Within PBE0-D3(BJ)//ωB97X-D3(BJ), the gas-phase dissociation Nb(SiH3)Cl4 → Nb(SiH3)Cl3 + Cl (remark: not checked against measurements) is found to have an energy required to break the bond at T = 0 K of 3.34 eV.
Within ωB97M-V//ωB97X-D3(BJ), the reaction SiCl$_{2}$I$_{2}$(g) → SiCl$_{2}$I(g) + I(g) (remark: not checked against measurements) is found to have an energy required to break the bond at T = 0 K of 2.97 eV.
the gas-phase dissociation tBuNH2 → NHtBu + H (parent molecule: tert-butylamine) was studied in r²SCAN-D4//ωB97X-D3(BJ) (remark: not checked against measurements), where its energy required to break the bond at T = 0 K equals 4.04 eV.
the gas-phase atomization of OsS to Os + S was studied in PBE0-D3(BJ)//ωB97X-D3(BJ) (remark: not checked against measurements; includes a large, rough spin-orbit shift), where its energy required to break the bond at T = 0 K equals 4.18 eV.
Within ωB97M-V//ωB97X-D3(BJ), the gas-phase dissociation VO(OMe) → VO + OCH3 (remark: not checked against measurements) is found to have an energy required to break the bond at T = 0 K of 4.02 eV.
the gas-phase dissociation SiH2(NMe2) → SiH(NMe2) + H was studied in r²SCAN-D4//ωB97X-D3(BJ) (remark: not checked against measurements), where its energy required to break the bond at T = 0 K equals 2.35 eV.
the gas-phase dissociation C6F6 → C6F5 + F (parent molecule: hexafluorobenzene) was studied in B2GP-PLYP-D3(BJ)//ωB97X-D3(BJ) (remark: not checked against measurements), where its energy required to break the bond at T = 0 K equals 5.21 eV.
Within B2GP-PLYP-D3(BJ)//ωB97X-D3(BJ), the vapor-phase elimination of atomic F from RuF₂Cl₂ to give RuFCl₂ (remark: not checked against measurements; a ground state's spin is unsure; an electronic state is unsure) is found to have an energy required to break the bond at T = 0 K of 3.20 eV.
(CF$_{3}$)$_{2}$C=CH$_{2}$ → (CF$_{3}$)$_{2}$CCH + H (gas phase) (parent molecule: hexafluoroisobutene) was studied in ωB97M-V//ωB97X-D3(BJ) (remark: not checked against measurements), where its energy required to break the bond at T = 0 K equals 4.88 eV.
Within ωB97M-V//ωB97X-D3(BJ), the gas-phase dissociation GeO(OH)2 → Ge(OH)2 + O (remark: not checked against measurements) is found to have an energy required to break the bond at T = 0 K of 3.33 eV.
Within ωB97M-V//ωB97X-D3(BJ), the gas-phase dissociation ZnEtF → ZnEt + F (remark: not checked against measurements) is found to have an energy required to break the bond at T = 0 K of 5.48 eV.
the gas-phase dissociation GeH2FCl → GeH2F + Cl was studied in CCSD(T)//ωB97X-D3(BJ) (remark: not checked against measurements), where its energy required to break the bond at T = 0 K equals 4.21 eV.